Within r²SCAN+U, at the ground state's structure, Sr6HfO8 in Fm-3m is found to have an estimated depth of the Ce³⁺ 5d level below the conduction band edge of 0.51 eV.

BaSr3Sb2O in I4mm was studied in derived from r²SCAN+rVV10, and from the RPA on the lowest face (on RPBE's orbitals, with r²SCAN+rVV10's relaxation), where its Griffith critical stress intensity factor from the random-phase approximation equals 0.254 MPa √m.

Within HSE06, CaFe2O4-type BaEr2O4 is found to have a formation energy per atom of -3.45 eV per atom.

A neutral vacant tantalum site in TaWN in P4/nmm (Ta-rich) was studied in r2SCAN, where its defect formation energy equals 2.08 eV.